First-principles data

Within LDA (VWN), CaInGeH (space group P3m1, No. 156) is found to have a conduction-band effective mass of 0.26 m_e. Within HSE06+D3(BJ), ZrTeS$_4$ (space group P2/m, No. 10) (remark: doubtful) is found to have a conduction-band effective mass of 0.44 m_e. ordered Hg$_{0.5}$Zn$_{0.5}$S$_{0.5}$Se$_{0.5}$ (space group P6$_3$mc, No. 186) was studied in DFT (r2SCAN), where its conduction-band effective mass equals 0.07 m_e. In$_2$Te$_5$(I) was studied in r2SCAN+rVV10, where its conduction-band effective mass equals 0.32 m_e. Within r2SCAN-L, Ba$_2$ZrPtO$_6$ (space group Fm-3m, No. 225) (remark: doubtful) is found to have a conduction-band effective mass of 0.43 m_e. RaAlO$_6$I (space group P312, No. 149) was studied in DFT (PBEsol), where its conduction-band effective mass equals 0.53 m_e. K$_2$Na$_2$HfTe$_4$ (space group C222, No. 21) was studied in rev-vdW-DF2 (remark: doubtful), where its conduction-band effective mass equals 1.14 m_e. BaCa4Te5 (space group C2/m) was studied in DFT (LDA) (remark: doubtful), where its conduction-band effective mass equals 0.34 m_e. Within r2SCAN+D3(BJ), Y$_2$ScAg$_3$O$_6$ (space group C2/m, No. 12) is found to have a conduction-band effective mass of 0.61 m_e. Within DFT (PBEsol), BaSrCdMoO$_6$ (space group F-43m, No. 216) is found to have a conduction-band effective mass of 1.93 m_e. HfPbGe$_2$O$_8$ (space group P2/m, No. 10) was studied in DFT (r2SCAN), where its conduction-band effective mass equals 0.24 m_e. K$_3$SbTe$_3$ (space group R3m, No. 160) was studied in MGGAC, where its conduction-band effective mass equals 0.58 m_e. LuSc$_2$F$_9$ (space group R-3, No. 148) was studied in DFT (r2SCAN) (remark: doubtful), where its conduction-band effective mass equals 6.22 m_e. Cu$_2$MgGeSe$_4$ (space group I-42m, No. 121) was studied in DFT (r2SCAN), where its conduction-band effective mass equals 0.09 m_e. Within DFT (r2SCAN), ordered Rb$_{0.5}$K$_{0.5}$TlBr$_2$ (space group P2/m, No. 10) is found to have a conduction-band effective mass of 0.45 m_e. Ba4PbTe5 (space group I4/mmm) was studied in rev-vdW-DF2, where its conduction-band effective mass equals 0.18 m_e. SrLi2GeS2Se2 (space group C2) was studied in hybrid DFT (HSE06), where its conduction-band effective mass equals 0.40 m_e. NaLiMgCl4 (space group P2/m) was studied in PBEsol+D3(BJ), where its conduction-band effective mass equals 0.41 m_e. Within DFT (PBEsol), Rb2ZrBr5I (space group I4mm) is found to have a conduction-band effective mass of 1.27 m_e. Within hybrid DFT (HSE06), FrNa$_4$Br$_5$ (space group Immm, No. 71) is found to have a conduction-band effective mass of 0.34 m_e. Within optB88-vdW, Pb3Sn2Se2Te3 (space group R3m) (remark: doubtful: the gap is so narrow that the bands may be inverted) is found to have a conduction-band effective mass of 0.11 m_e. SrMgF4 (space group I41/a) was studied in vdW-DF2, where its conduction-band effective mass equals 0.53 m_e. Within DFT (PBEsol), ordered Sr$_{0.5}$Ca$_{0.5}$Sc$_2$O$_4$ (space group F-43m, No. 216) is found to have a conduction-band effective mass of 0.85 m_e. Within DFT (r2SCAN), Mg2Si2PSb3 (space group C2) is found to have a conduction-band effective mass of 0.30 m_e. Within rVV10, Ca2CdIBr5 (space group Cm) is found to have a conduction-band effective mass of 0.32 m_e. Within HSE06+D3(BJ), Ti$_3$SO$_5$ (space group P31m, No. 157) (remark: doubtful) is found to have a conduction-band effective mass of 1.69 m_e. Within DFT (r2SCAN), LuTaO$_4$ (space group I4$_1$/a, No. 88) (remark: doubtful: two programs disagree under PBEsol) is found to have a conduction-band effective mass of 2.02 m_e. Within DFT (r2SCAN), CaMg2NSb (space group P4/mmm) is found to have a conduction-band effective mass of 0.10 m_e. SnB$_2$O$_3$Br$_2$ (space group P31m, No. 157) was studied in r2SCAN+rVV10, where its conduction-band effective mass equals 1.50 m_e. SrCdS$_2$O$_8$ (space group R-3, No. 148) was studied in DFT (PBEsol), where its conduction-band effective mass equals 0.57 m_e. Zr$_2$Pt$_2$GePb (space group R3m, No. 160) was studied in HLE17, where its conduction-band effective mass equals 0.84 m_e. Within LDA+U, CoIr$_3$Sb$_4$Te$_4$ (space group R3, No. 146) is found to have a conduction-band effective mass of 1.54 m_e.